First-principles data

* Zn3CdSeTe3 in Amm2: PET-OMat-S+D3(BJ) (machine-learned potential) volume 28.3 Å^3/atom